DFT results

[DD-RSH-CAM] Cd3Zn5S5Se3 (Pm), P substituting for Se (next to 3 Cd and 1 Zn), 1 in 6 (remark: doubtful): calculated widest band gap in the vicinity of the Fermi level = 1.611 eV, cell spin magnetic moment = 0.000 μB, largest atomic spin magnetic moment = 0.000 μB
[GGA-PBEsol] Sr2IrBiO6 (strontium iridium bismuth oxide) (P-1) (remark: not the ground state): calculated E_gap = 0.0 eV
[AM05] Mg5Ag4Zn (P4/mmm) (remark: doubtful): electronic DOS in a window of about ±0.4 eV centered on the Fermi energy = 0.275 states/eV per atom
[BEEF-vdW] ZrTa3Ga2 (Fmm2), (110) surface, 4.5 Å film: vacuum work function = 4.2 eV
[r2SCAN meta-GGA] La-Sc compound La2Sc3 (R-3m): electronic DOS in a window of about ±0.2 eV centered on the Fermi energy = 1.139 states/eV per atom
[DFT-LDA] La-Y-Cu compound La4YCu5 (P4/mmm), substitutional K impurity at the La site (14-fold site), 12.5% K-doped: electronic DOS in a window of about ±0.4 eV centered on the Fermi energy = 0.920 states/eV per atom
[HSE06 hybrid DFT] Ru-Rh compound RuRh3 (Pm-3m), neutral vacant Ru site, rhodium-rich, 32 atoms/cell (remark: doubtful: it includes the strain energy of another functional's geometry): formation energy = 1.3 eV
[r2SCAN meta-GGA] HfNiGe (hafnium nickel germanide) (F-43m), neutral vacant Ni site, relative to the pure elements, supercell of 24 atoms: formation energy = 1.7 eV